{"formula": "amorphous InGaZnO4 of low density (4.75 g/cm³)", "case": "Ga atom (bonded to 5 O at 1.85 to 2.15 Å), defect-free, quenched sample 8", "xc": "r2SCAN with semicore states", "remark": "such values missed their lab check; a learned potential made the glass", "⁷¹Ga QCC (C_Q) [MHz]": -26.5}
{"formula": "amorphous In-Ga-Zn oxide (In:Ga:Zn = 1:3:2)", "case": "Ga atom (bonded to 4 O; 3.58 Å from the defect) at an O vacancy holding one H (charge +1; as H on metal; the missing O was bonded to 1 In, 1 Ga and 2 Zn; nearest metals Ga at 1.7 Å, Zn at 2.1 Å, Zn at 2.3 Å, In at 2.8 Å and Ga at 3.5 Å)", "xc": "DFT (r2SCAN)", "remark": "such values missed their lab check; a learned potential made the glass", "⁷¹Ga QCC (C_Q) [MHz]": 8.5, "quadrupole asymmetry parameter η": 0.61}